Computed values

Q: What does r2SCAN give for an O atom (bonded to 2 In and 2 Zn at 1.90 to 2.28 Å) (the lower in coupling of 2 such) in amorphous InGaZnO4 (cooled at 270 K/ps) (defect-free, quenched sample 6) (remark: such values missed their lab check; a learned potential made the glass)?
A: The NQCC C_Q for ¹⁷O is -3.85 MHz and the asymmetry parameter η of the electric field gradient tensor is 0.27.